We ran r2SCAN meta-GGA on the point defect Au_Si in Ni₃Si (nickel silicide) (#221) (1-in-8 replacement) and found that its substitution energy is 2.99 eV.
When the point defect Au_Ag in intermetallic Ag₃Sn (#221) (1-in-24 replacement) is calculated with HSE06 hybrid DFT, the substitution energy is -0.18 eV.
We ran PET-OMat-S (machine-learned potential) on the point defect Mg_Co in inverse Heusler Fe₂CoGe (1-in-8 replacement) and found that its substitution energy is 1.36 eV.
We ran HSE06 hybrid DFT on the point defect P_S in tolovkite (IrSbS) (#198) (1-in-8 replacement) (remark: doubtful: it includes the strain energy of another functional's geometry) and found that its substitution energy is 0.93 eV.
When Fe substituting for V in VW3Cr4 (P4/mmm) (1 in 4) is calculated with SOGGA11 (remark: doubtful: it includes the strain energy of another functional's geometry), the substitution energy is 0.63 eV.
We ran r2SCAN meta-GGA on N substituting for O (site 1 of 9) in GaAlO3 (Cm) (1 in 27) and found that its substitution energy is 4.70 eV.
When the point defect Zn_Al in IrAl₂O₆ (iridium aluminum oxide) (#136) (1-in-8 replacement) is calculated with OFR2 (remark: doubtful: it includes the strain energy of another functional's geometry), the substitution energy is 5.41 eV.
We ran MACE-MPA-0 (machine-learned potential) on Ga substituting for Mo in TaWMo2Se8 (Imm2) (1 in 4) (remark: doubtful: it includes the strain energy of another functional's geometry) and found that its substitution energy is 2.94 eV.
When the point defect Se_Te (site 5 of 7) in Bi₂Sb₄S₂Te₇ (#156) (1-in-21 replacement) is calculated with SOGGA (remark: doubtful: it includes the strain energy of another functional's geometry), the substitution energy is -0.03 eV.
We ran r2SCAN meta-GGA on the point defect Pb_In (site 2 of 3) in In₃Al₃P₅As (#1) (1-in-6 replacement) and found that its substitution energy is 1.69 eV.
When the point defect Gd_Y in A-type Y₂O₃ (1-in-18 replacement) is calculated with DFT (PBEsol), the substitution energy is 0.23 eV.
When Lu substituting for Sc in Sc2HfIn (P4/mmm) (1 in 16) is calculated with HSE06 hybrid DFT, the substitution energy is 0.16 eV.